{"formula": "TiSi2 (titanium disilicide)", "sg": "Cmcm, no. 63", "case": "vacancy-mediated migration of Co, replacing titanium, paired with a titanium vacancy, with a < c < b", "xc": "PBEsol on r2SCAN geometries", "remark": "not checked against measurements", "solute-vacancy binding energy (positive if they attract) [eV]": 0.10}
{"formula": "HfB2 (hafnium diboride)", "sg": "P6/mmm, no. 191", "case": "vacancy-mediated migration of Mo, occupying the Hf lattice site, associated with a missing Hf atom", "xc": "PBEsol on r2SCAN geometries", "remark": "not checked against measurements; may not be converged with the cell's size", "solute-vacancy binding energy (positive if they attract) [eV]": 0.58}
{"formula": "Ni2Si (dinickel silicide)", "sg": "Pnma, no. 62", "case": "vacancy-mediated migration of Co, Ni sublattice, paired with V_Ni, lattice parameters b < a < c", "xc": "r2SCAN meta-GGA", "remark": "not checked against measurements", "solute-vacancy binding energy (positive if they attract) [eV]": 0.01}
{"formula": "RhSi (rhodium monosilicide)", "sg": "Pnma, no. 62", "case": "vacancy-mediated migration of Cu, Rh sublattice, paired with V_Rh, lattice parameters b < a < c", "xc": "optB86b-vdW on r2SCAN geometries", "remark": "not checked against measurements", "solute-vacancy binding energy (positive if they attract) [eV]": 0.39}
{"formula": "TiSi", "sg": "Pnma", "case": "Bi migration by the vacancy mechanism, on Si's site, paired with a vacancy of Si, axes b < c < a", "xc": "optB86b-vdW on r2SCAN geometries", "remark": "not checked against measurements", "solute-vacancy binding energy (positive if they attract) [eV]": 1.26}
{"formula": "NiSi2 (nickel disilicide)", "sg": "Fm-3m, no. 225", "case": "vacancy-mediated migration of Ca, occupying the Si lattice site, associated with a missing Si atom", "xc": "PBEsol on r2SCAN geometries", "remark": "not checked against measurements", "solute-vacancy binding energy (positive if they attract) [eV]": 1.19}
{"formula": "VN (vanadium(III) nitride)", "sg": "P-6m2, no. 187", "case": "vacancy-mediated migration of La, occupying the V lattice site, associated with a missing V atom", "xc": "PBEsol on r2SCAN geometries", "remark": "not checked against measurements; a structure wasn't relaxed in its final electronic state", "solute-vacancy binding energy (positive if they attract) [eV]": 2.37}
{"formula": "Nb4N3", "sg": "I4/mmm, no. 139", "case": "vacancy-mediated migration of Hf, occupying the Nb lattice site, associated with a missing Nb atom", "xc": "RPBE on r2SCAN geometries", "remark": "not checked against measurements", "solute-vacancy binding energy (positive if they attract) [eV]": 0.09}
{"formula": "TiAl3 (titanium trialuminide)", "sg": "I4/mmm, no. 139", "case": "vacancy-mediated migration of Ru, Ru substituting for Al together with an Al vacancy as the initial state, whose lowest-energy solute-vacancy complex places Ru on an Ti site", "xc": "optB86b-vdW on r2SCAN geometries", "remark": "not checked against measurements; the host rearranges differently round the pair and the lone vacancy", "solute-vacancy binding energy (positive if they attract) [eV]": 0.83}
{"formula": "AlIr", "sg": "Pm-3m, no. 221", "case": "vacancy-mediated migration of W, occupying the Al lattice site, associated with a missing Al atom", "xc": "r2SCAN meta-GGA", "remark": "not checked against measurements; the ideal crystal is unstable in this method; may not be converged with the cell's size", "solute-vacancy binding energy (positive if they attract) [eV]": 0.55}
{"formula": "AlTi2N", "sg": "P6_3/mmc, no. 194", "case": "vacancy-mediated migration of La, occupying the Al lattice site, associated with a missing Al atom", "xc": "r2SCAN meta-GGA", "remark": "not checked against measurements", "solute-vacancy binding energy (positive if they attract) [eV]": 1.22}
{"formula": "Nb2N (niobium subnitride)", "sg": "P-31m, no. 162", "case": "vacancy-mediated migration of Sn, occupying the Nb lattice site, associated with a missing Nb atom", "xc": "r2SCAN meta-GGA", "remark": "not checked against measurements; the host rearranges differently round the pair and the lone vacancy", "solute-vacancy binding energy (positive if they attract) [eV]": 0.65}
{"formula": "TiRu", "sg": "Pm-3m, no. 221", "case": "vacancy-mediated migration of Nb, occupying the Ru lattice site, associated with a missing Ru atom", "xc": "PBEsol on r2SCAN geometries", "remark": "not checked against measurements; a structure wasn't relaxed in its final electronic state", "solute-vacancy binding energy (positive if they attract) [eV]": -0.09}
{"formula": "ZrSi2 (zirconium disilicide)", "sg": "Cmcm, no. 63", "case": "vacancy-mediated migration of Fe, on Zr's site, paired with a Zr vacancy, axes c < a < b", "xc": "r2SCAN meta-GGA", "remark": "not checked against measurements; may not be converged with the cell's size", "solute-vacancy binding energy (positive if they attract) [eV]": 0.36}
{"formula": "ZrC (zirconium(IV) carbide)", "sg": "Fm-3m, no. 225", "case": "vacancy-mediated migration of Rh, occupying the Zr lattice site, associated with a missing Zr atom", "xc": "optB86b-vdW on r2SCAN geometries", "remark": "not checked against measurements", "solute-vacancy binding energy (positive if they attract) [eV]": 2.21}
{"formula": "NbC (columbium carbide)", "sg": "Fm-3m, no. 225", "case": "vacancy-mediated migration of La, occupying the Nb lattice site, associated with a missing Nb atom", "xc": "PBEsol on r2SCAN geometries", "remark": "not checked against measurements; the ideal crystal is unstable in this method; may not be converged with the cell's size; the host rearranges differently round the pair and the lone vacancy; in the lowest pair an atom of C has filled the Nb vacancy and left its own site empty", "solute-vacancy binding energy (positive if they attract) [eV]": 1.20}
{"formula": "Ta2N", "sg": "P-31m", "case": "Rh migration by the vacancy mechanism, on Ta's site, paired with a vacancy of Ta", "xc": "r2SCAN meta-GGA", "remark": "not checked against measurements", "solute-vacancy binding energy (positive if they attract) [eV]": 0.41}
{"formula": "AlSc", "sg": "Pm-3m, no. 221", "case": "vacancy-mediated migration of Y, occupying the Sc lattice site, associated with a missing Sc atom", "xc": "RPBE on r2SCAN geometries", "remark": "not checked against measurements", "solute-vacancy binding energy (positive if they attract) [eV]": 0.11}
{"formula": "HfN (hafnium(III) nitride)", "sg": "Fm-3m, no. 225", "case": "vacancy-mediated migration of Fe, occupying the Hf lattice site, associated with a missing Hf atom", "xc": "RPBE on r2SCAN geometries", "remark": "not checked against measurements", "solute-vacancy binding energy (positive if they attract) [eV]": -0.01}
{"formula": "RuSi (ruthenium monosilicide)", "sg": "Pm-3m, no. 221", "case": "vacancy-mediated migration of Mo, occupying the Ru lattice site, associated with a missing Ru atom", "xc": "PBEsol on r2SCAN geometries", "remark": "not checked against measurements; may not be converged with the cell's size", "solute-vacancy binding energy (positive if they attract) [eV]": -0.15}
{"formula": "HfC (hafnium(IV) carbide)", "sg": "Fm-3m, no. 225", "case": "vacancy-mediated migration of Cr, occupying the Hf lattice site, associated with a missing Hf atom", "xc": "RPBE on r2SCAN geometries", "remark": "not checked against measurements", "solute-vacancy binding energy (positive if they attract) [eV]": 1.10}
{"formula": "W2C (tungsten hemicarbide)", "sg": "P-31m, no. 162", "case": "vacancy-mediated migration of Bi, occupying the W lattice site, associated with a missing W atom", "xc": "optB86b-vdW on r2SCAN geometries", "remark": "not checked against measurements; the host rearranges differently round the pair and the lone vacancy", "solute-vacancy binding energy (positive if they attract) [eV]": 2.33}
{"formula": "AuAl2", "sg": "Fm-3m", "case": "Zr migration by the vacancy mechanism, on Al's site, paired with a vacancy of Al", "xc": "optB86b-vdW on r2SCAN geometries", "remark": "not checked against measurements", "solute-vacancy binding energy (positive if they attract) [eV]": 0.20}
{"formula": "TaN (tantalum(III) nitride)", "sg": "P-62m, no. 189", "case": "vacancy-mediated migration of Ni, occupying the Ta lattice site, associated with a missing Ta atom", "xc": "RPBE on r2SCAN geometries", "remark": "not checked against measurements; may not be converged with the cell's size", "solute-vacancy binding energy (positive if they attract) [eV]": -0.18}
{"formula": "Al3Ru2", "sg": "I4/mmm, no. 139", "case": "vacancy-mediated migration of Sb, occupying the Al lattice site, associated with a missing Al atom", "xc": "optB86b-vdW on r2SCAN geometries", "remark": "not checked against measurements", "solute-vacancy binding energy (positive if they attract) [eV]": 0.68}
{"formula": "MoSi2 (moly disilicide)", "sg": "I4/mmm, no. 139", "case": "vacancy-mediated migration of Ir, occupying the Mo lattice site, associated with a missing Mo atom", "xc": "optB86b-vdW on r2SCAN geometries", "remark": "not checked against measurements; may not be converged with the cell's size", "solute-vacancy binding energy (positive if they attract) [eV]": 0.31}
{"formula": "RuAl (ruthenium monoaluminide)", "sg": "Pm-3m, no. 221", "case": "vacancy-mediated migration of Bi, occupying the Ru lattice site, associated with a missing Ru atom", "xc": "PBEsol on r2SCAN geometries", "remark": "not checked against measurements; may not be converged with the cell's size", "solute-vacancy binding energy (positive if they attract) [eV]": 0.29}
{"formula": "NbN", "sg": "P-6m2", "case": "Sn migration by the vacancy mechanism, on Nb's site, paired with a vacancy of Nb", "xc": "r2SCAN meta-GGA", "remark": "not checked against measurements", "solute-vacancy binding energy (positive if they attract) [eV]": 0.35}
{"formula": "V2N (divanadium nitride)", "sg": "P-31m, no. 162", "case": "vacancy-mediated migration of Mn, occupying the V lattice site, associated with a missing V atom", "xc": "PBEsol on r2SCAN geometries", "remark": "not checked against measurements", "solute-vacancy binding energy (positive if they attract) [eV]": 0.29}
{"formula": "AlTiN2", "sg": "I4_1/amd, no. 141", "case": "vacancy-mediated migration of Be, ordered-alloy cell, substitutional defect at N as a complex with a N monovacancy", "xc": "optB86b-vdW on r2SCAN geometries", "remark": "not checked against measurements", "solute-vacancy binding energy (positive if they attract) [eV]": 0.52}
{"formula": "PtAl2 (platinum dialuminide)", "sg": "Fm-3m, no. 225", "case": "vacancy-mediated migration of Fe, occupying the Al lattice site, associated with a missing Al atom", "xc": "PBEsol on r2SCAN geometries", "remark": "not checked against measurements", "solute-vacancy binding energy (positive if they attract) [eV]": -0.02}
{"formula": "ZrN (zirconium(III) nitride)", "sg": "Fm-3m, no. 225", "case": "vacancy-mediated migration of Sc, occupying the Zr lattice site, associated with a missing Zr atom", "xc": "PBEsol on r2SCAN geometries", "remark": "not checked against measurements", "solute-vacancy binding energy (positive if they attract) [eV]": 0.01}